Computed values

The reaction O-[C5H15N2Si]* + MoCl5 → O-MoCl4* + [C5H15N2Si]Cl at a full inhibitor layer of tris(dimethylamino)(methyl)silane (bound by SiMe(NMe2)3 + H* → SiC5H15N2* + C2H7N; 1.4 per nm²), less one molecule per cell, on amorphous SiO$_2$ with 4.1 OH per 100 Å² of surface (in-plane cell area 1.45 nm², pressure of the gas 10 Pa) was studied in transition-state theory on rev-vdW-DF2//r²SCAN+rVV10 (remark: not checked against measurements; one patch of a glass that a learned potential made; the slab has a lower form; with estimated vibrations), where its log10 of the rate constant of the reaction from the adsorbed state in s⁻¹ (400 °C) equals -9.2.